DFT results

Mg2CdC3N6 in C2/m by PET-OMat-S (machine-learned potential) => G_VRH 32.91 GPa, E_VRH 88.04 GPa, highest Γ-point phonon frequency of the simulation cell 2080 1/cm, enthalpy of mixing ΔH_mix from the R-3m end members MgCN2 and CdCN2 2.101 meV per atom, Hill-averaged Poisson ratio 0.338, longitudinal sound speed in the polycrystalline material 6.434 km/s
tetragonal Zr3Si5C8 in P-4, Al-on-Si substitution (site 4 of 4), 1 in 10 by DFT-PBEsol => calculated energy gap between occupied and unoccupied states 0.000 eV
monoclinic HfGeZrTiO8 in Pm, N-on-O substitution (next to 1 Hf and 2 Ti), 12.5% N by DFT-PBEsol (remark: doubtful) => maximum local spin moment 0.272 μ_B
monoclinic CoNiGeSi in P21, (100) surface, 9.0 Å film by MACE-MPA-0 (machine-learned potential) => γ_surf 1.02 J/m²
tetragonal Ti2SnN3Br in P4/mmm, neutral missing N atom (5-fold site), 28-atom cell by DFT-PBE => density of states within about 0.4 eV of the Fermi energy 0.455 states/eV per atom
monoclinic TiMoSi4 in P2/c, (001) surface, 8.9 Å film by DFT (LDA) => calculated electronic band gap 0.00 eV
ZrMo2O8, sheet by DFT-PBEsol => electron affinity (EA) 5.62 eV
B1 InP by rev-vdW-DF2 => density of states within about 0.2 eV of the Fermi energy 0.561 states/eV per atom, average electron speed at the Fermi level 7.223 10⁵ m/s
cubic ordered Al0.25In0.75N in P-43m by DFT-r2SCAN (remark: doubtful: it includes the strain energy of another functional's geometry) => enthalpy of mixing ΔH_mix from the F-43m end members InN and AlN 36.05 meV per atom
orthorhombic B3N2P in Imm2, (100) surface, 8.3 Å film by HSE06@PBE => ionization energy 6.58 eV
LiC in Immm, (010) surface, 21.7 Å film by PBE+D3(BJ) => electron affinity (EA) 3.59 eV
orthorhombic AuIn2Ag2 in Fmm2 by DFT-r2SCAN => density of states within about 0.4 eV of the Fermi energy 0.270 states/eV per atom